Simulation summary

crystal & symmetry & case & functional & remark & result \\
\hline
wurtzite Al0.75Sc0.25N with O on 6.25% of the anion sites and compensating vacancies on 2.08% of the cation sites & - & (0001) film at -2% biaxial strain, one quasi-random Al35Sc12N45O3 cell & r2SCAN+rVV10 & - & crystal volume per cation-sublattice site 21.97 Å^3; axial ratio 1.613; mean wurtzite u value 0.3850; mean in-plane stress (tensile positive) -7.4 GPa \\
the gas-phase dissociative ionization e⁻ + TiCl3(NH2) → TiCl3 + NH2⁺ + 2 e⁻ & - & - & B2GP-PLYP-D3(BJ)//ωB97X-D3(BJ) & not checked against measurements & thermochemical onset at 0 K 14.59 eV \\
a-In$_2$O$_3$ & - & metal with the most spin at an O vacancy (charge +1) & LAK on r2SCAN geometries & not checked against measurements; a learned potential made the glass; the isotropic part lacks core polarization; such forms are almost never the stable ones; most sites may ionize in a larger cell & isotropic ¹¹⁵In hyperfine coupling (mean over 6 sites where that is In) 2523 MHz; isotropic hyperfine coupling constant (hfcc) of indium-115, minimum for the 6 sites in which that atom is indium 1753 MHz; maximum isotropic ¹¹⁵In hyperfine coupling constant among 6 sites where that atom is In 3626 MHz; scatter (1σ) of the isotropic ¹¹⁵In hyperfine coupling (over 6 sites where that is In) 796 MHz \\
bare (0001) face of ruthenium & - & reaction Hf(OtBu)4 → Hf(OtBu)3* + OtBu* (Hf(OtBu)4 = tetrakis(tert-butoxo)hafnium) at a full inhibitor layer of acetylacetone (enol) (bound by Hacac → C5H7O2* + ½ H2; 2.5 per nm²), 1.57 nm² cell & r2SCAN+rVV10 & not checked against measurements; an unconfirmed saddle; the inhibitors move aside, over an unknown barrier & E$_{TS}$ − E(separated reactants) 1.04 eV; ΔE‡ (from the adsorbed state) 2.25 eV; increase in TS energy caused by the inhibitor, relative to the uninhibited surface, each at its best site 3.48 eV \\
amorphous HfO$_2$ film surface with an areal OH density of 6.7/nm² & - & inhibitor layer of benzenethiol (bound by PhSH + OH* → C6H5S* + H2O), 1.19 nm² cell & rev-vdW-DF2//r2SCAN+rVV10 & r2SCAN+rVV10 missed its lab check on layers' densities and losses; one patch of a glass that a learned potential made & reaction energy per newly adsorbed molecule as the surface density rises from 0 to 0.8 molecules/nm² -0.20 eV; reaction energy per newly adsorbed molecule as the surface density rises from 0.8 to 1.7 molecules/nm² -0.04 eV; reaction energy per newly adsorbed molecule as the surface density rises from 1.7 to 2.5 molecules/nm² -0.01 eV; reaction energy per newly adsorbed molecule as the surface density rises from 2.5 to 3.3 molecules/nm² 0.07 eV \\
the aqueous cleavage of the Si-N bond of Si(NH2)2F-NHSiH3 (a cluster model of silicon nitride) by F⁻ & - & 6 further explicit waters, etchant at 1 mol/L, associative path & LC-ωPBE-D3(BJ)/SMD//B3LYP-D4 & this method missed its lab check & G(INT3, adduct) − G(separated reactants) at 25 °C -28.4 kJ mol⁻¹; ΔG$_{TS4}$ relative to the sum of the isolated reactants (transfer of 2 H, T = 25 °C) 25.7 kJ mol⁻¹; Gibbs free energy of the fourth intermediate (adduct) relative to the separated reactants at 25 °C -7.7 kJ mol⁻¹; Gibbs energy of the fifth transition state relative to the separated reactants (Si-F forms and H transfer, 25 °C) 31.9 kJ/mol; Gibbs energy change from the separated reactants to the fifth intermediate (adduct) at 25 °C -8.2 kJ mol⁻¹; relative Gibbs energy of adduct IM6 at 25 °C (separated reactants = 0) -4.4 kJ mol⁻¹ \\
amorphous indium gallium zinc oxide with an atomic ratio of In:Ga:Zn = 10:1:1 & - & O atom (bonded to 2 In and 1 Ga; to 3 In and 1 Ga without the defect; 3.80 Å from the defect) at interstitial H (charge -1; as a hydroxyl; nearest metals Zn at 2.3 Å, Ga at 2.4 Å, In at 2.6 Å, In at 2.6 Å and In at 2.9 Å) & LAK on r2SCAN geometries & such values missed their lab check; a learned potential made the glass; it may ionize in a larger cell; metals trap two of the electrons, and in HSE06 such forms are almost never as stable as charge +1; includes a lasting rearrangement of the glass & ¹⁷O quadrupolar coupling constant C_Q 5.45 MHz \\
clean Si(001) 2×1 & - & reaction BH3(g) → BH2* + H* (dissociative adsorption) at facing atoms of two dimer rows (bare Si and bare Si), 2.36 nm² cell & rev-vdW-DF2//r2SCAN+rVV10 & not checked against measurements & adsorption energy of the reactant before it reacts (negative values mean binding) -1.29 eV \\
the reaction CH3CH(CH2)CH3* → CH3C(CH2)CH3* + H* on Al-terminated Al3Ta(110) & - & - & optB88-vdW//rev-vdW-DF2 & not checked against measurements & reaction energy for separately adsorbed reactants and products 0.73 eV \\
Mo atom dissolved interstitially in amorphous TiN & - & relaxed from the largest voids, mean over sites & r2SCAN & not checked against measurements; a learned potential made the glass; the glass settled further at some sites & solution energy with bulk molybdenum as the reference state 1.02 eV \\
NbAs (niobium arsenide) & I4$_1$md & freestanding (001) thin film (t = 1.18 nm), 8 atomic layers, unlike faces with the top one Nb-terminated, with 8.3 H atoms/nm² adsorbed in an ordered layer on the top face, 300 K, current along the more conductive in-plane <100> axis & r2SCAN & not checked against measurements; magnetic here, unlike the bulk, perhaps spuriously; functionals differ widely on its moments & width-normalized ballistic conductance 5.10 G₀/nm; area-normalized ballistic conductance 0.335 ×10¹⁵ S/m²; per-area ballistic conductance ratio (G/A)/(G/A)_bulk 6.64; CRTA conductivity divided by the bulk value at identical τ 5.31; relative contribution of the majority spin channel to the total ballistic conductance 46 %; ballistic conductance relative to the clean film along the same crystal direction 1.17 \\
bare Cu(111) & - & reaction HfCp2Cl2 → Hf(C5H5)2Cl* + Cl* (HfCp2Cl2 = dichlorobis(cyclopentadienyl)hafnium), 0.88 nm² cell & r2SCAN+rVV10 & not checked against measurements & reaction energy from the separated reactants to the adsorbed products -0.88 eV \\